θ-Al2O3 (space group C2/m), N on O's site next to N on O's site, in its lowest form at each charge by HSE06 (remark: not checked against measurements) -> lowest principal value of the elastic dipole (positive if it expands the crystal) (charge +2, Fermi level at the valence band top) -1.1 eV, middle principal value of the elastic dipole (positive if it expands the crystal) (charge +2, Fermi level at the valence band top) 13.0 eV, highest principal value of the elastic dipole (positive if it expands the crystal) (charge +2, Fermi level at the valence band top) 18.1 eV
interstitial H in amorphous In-Ge oxide (In:Ge = 5:1) by HSE06 (remark: a learned potential made the glass; not checked against measurements; the RPA puts such levels lower in energy) -> standard deviation over samples of the transition level (+1/-1, between each charge's most stable site, counting only the hydride at -1) 0.16 eV
NiAl (space group Pm-3m), Cr migration by the vacancy mechanism, on Al's site, paired with a vacancy of Al, rich limits set by the pure elements or spontaneous vacancies, ignoring other compounds by RPBE on r2SCAN geometries (remark: the same calculation in r2SCAN missed its lab check; diffusion in real samples may be far faster) -> activation energy of diffusion with equilibrium vacancies (Ni-rich) 2.78 eV, activation energy of diffusion with equilibrium vacancies (Al-rich) 3.82 eV
surface reaction AlH(CH<sub>3</sub>)<sub>2</sub>(ads) → AlH(CH<sub>3</sub>)(ads) + CH<sub>3</sub>(ads) on Al/Co-terminated CoAl(110) with preadsorbed Co at a coverage of 17.6 nm⁻², slab cell with a surface area of 0.91 nm² by optB88-vdW//rev-vdW-DF2 (remark: the same calculation in rev-vdW-DF2 missed its lab check on clean surfaces' barriers; a lower path, on which other bonds change too, may exist; no saddle, as the path falls straight to the products; a reactant or product has no intact minimum; further bonds break past the saddle) -> energy of the proposed path's top relative to the gas-phase reactant -1.43 eV